{"compound": "HfPdIn2", "space_group": "P4/mmm", "method": "GGA-PBEsol", "lowest optical phonon at the zone centre (negative if imaginary) [cm⁻¹]": 83.36, "resistivity from phonons at 300 K (in the basal plane) [μΩ cm]": 14.23, "resistivity from phonons at 300 K (along c) [μΩ cm]": 13.42, "electron-phonon coupling constant λ": 0.271, "electrons' mean free path at 300 K [nm]": 11.10}
{"compound": "MgYZn2Pb", "space_group": "I-4m2", "method": "r2SCAN meta-GGA", "lowest optical phonon at the zone centre (negative if imaginary) [cm⁻¹]": 67.08}
{"compound": "NaIn3P2Te2", "space_group": "No. 115", "system": "-2% biaxial strain in the (001) plane", "method": "GGA-PBEsol", "lowest optical phonon at the zone centre (negative if imaginary) [cm⁻¹]": 16.32}
{"compound": "ordered In0.4Al0.6Sb", "space_group": "No. 44", "method": "r2SCAN meta-GGA", "lowest optical phonon at the zone centre (negative if imaginary) [cm⁻¹]": 41.52, "mean lattice thermal conductivity at 300 K [W/(m K)]": 15.30, "mean lattice thermal conductivity at 300 K with a single isotope of each element [W/(m K)]": 15.43}
{"compound": "ordered Cd0.2Zn0.8Se0.8Te0.2", "space_group": "No. 160", "system": "at 1.5 GPa", "method": "r2SCAN meta-GGA", "lowest optical phonon at the zone centre (negative if imaginary) [cm⁻¹]": 23.64}
{"compound": "W2TiAl", "space_group": "No. 131", "method": "PET-OMAD-S (machine-learned potential)", "lowest optical phonon at the zone centre (negative if imaginary) [cm⁻¹]": 91.01}
{"compound": "TiPd2In", "space_group": "Fm-3m", "method": "GAM", "lowest optical phonon at the zone centre (negative if imaginary) [cm⁻¹]": 120.0}
{"compound": "Ga2SiTe", "space_group": "No. 122", "method": "GGA-PBEsol", "lowest optical phonon at the zone centre (negative if imaginary) [cm⁻¹]": 56.17, "mean lattice thermal conductivity at 300 K [W/(m K)]": 9.528, "lattice thermal conductivity across the c axis at 300 K [W/(m K)]": 9.928}
{"compound": "MnFe2Co3", "space_group": "No. 123", "system": "+2.4% biaxial strain in the (110) plane, other dimensions held", "method": "GGA-PBEsol", "lowest optical phonon at the zone centre (negative if imaginary) [cm⁻¹]": 138.3}
{"compound": "L12 Fe3Pt", "space_group": "No. 221", "system": "-1.5% biaxial strain in the (111) plane", "method": "MEAM (force field)", "lowest optical phonon at the zone centre (negative if imaginary) [cm⁻¹]": 144.8}
{"compound": "rutile VO2", "space_group": "No. 136", "system": "at 2.5 GPa", "method": "HSE06 hybrid DFT", "lowest optical phonon at the zone centre (negative if imaginary) [cm⁻¹]": -193.2}
{"compound": "Y6As2PSb3", "space_group": "C2/m", "method": "GGA-PBEsol", "lowest optical phonon at the zone centre (negative if imaginary) [cm⁻¹]": 82.55}
{"compound": "NiSi2", "space_group": "Fm-3m", "system": "+3% uniaxial strain along [110]", "method": "HSE06 hybrid DFT", "lowest optical phonon at the zone centre (negative if imaginary) [cm⁻¹]": 297.0}
{"compound": "InGaAl4P6", "space_group": "P3m1", "system": "-2% biaxial strain in the (0001) plane", "method": "GGA-PBEsol", "lowest optical phonon at the zone centre (negative if imaginary) [cm⁻¹]": 43.57, "mean electronic relative permittivity": 9.022, "long-wavelength refractive index (mean over directions)": 3.004, "birefringence (extraordinary less ordinary index)": 0.055}
{"compound": "Mn2CuGe", "space_group": "No. 123", "method": "r2SCAN meta-GGA", "lowest optical phonon at the zone centre (negative if imaginary) [cm⁻¹]": 153.8}
{"compound": "Cd2Zn2S3Te", "space_group": "R3m", "system": "-3% biaxial strain in the (0001) plane", "method": "Stillinger-Weber (force field)", "lowest optical phonon at the zone centre (negative if imaginary) [cm⁻¹]": 46.82}
{"compound": "MgAl2TiO6", "space_group": "No. 146", "system": "-3.6% uniaxial strain along [0001], other dimensions held", "method": "MACE-MPA-0 (machine-learned potential)", "lowest optical phonon at the zone centre (negative if imaginary) [cm⁻¹]": 243.4}
{"compound": "BiAs3S2Te4", "space_group": "No. 160", "system": "on the lattice of BiSb3S2Te4", "method": "r²SCAN+D3(BJ)", "lowest optical phonon at the zone centre (negative if imaginary) [cm⁻¹]": -132.4}
{"compound": "ZrNi3B", "space_group": "Pm-3m", "method": "DFT-LDA", "lowest optical phonon at the zone centre (negative if imaginary) [cm⁻¹]": -114.2}
{"compound": "Ga5AlP6", "space_group": "No. 156", "method": "r2SCAN meta-GGA", "lowest optical phonon at the zone centre (negative if imaginary) [cm⁻¹]": 52.87, "mean electronic relative permittivity": 9.008, "long-wavelength refractive index (mean over directions)": 3.001, "birefringence (extraordinary less ordinary index)": -0.010}
{"compound": "CdPbSeTe", "space_group": "No. 156", "method": "rVV10", "lowest optical phonon at the zone centre (negative if imaginary) [cm⁻¹]": 10.19}
{"compound": "ordered Ga0.25Al0.75As0.25Sb0.75", "space_group": "No. 156", "system": "+2.4% uniaxial strain along [0001]", "method": "r2SCAN meta-GGA", "lowest optical phonon at the zone centre (negative if imaginary) [cm⁻¹]": 45.61}
{"compound": "Si2Ge3C", "space_group": "No. 8", "method": "GGA-PBEsol", "lowest optical phonon at the zone centre (negative if imaginary) [cm⁻¹]": 67.63}
{"compound": "CV2", "space_group": "No. 164", "system": "+5.4% shear strain between [0001] and [1-100]", "method": "HSE06 hybrid DFT", "lowest optical phonon at the zone centre (negative if imaginary) [cm⁻¹]": 179.1}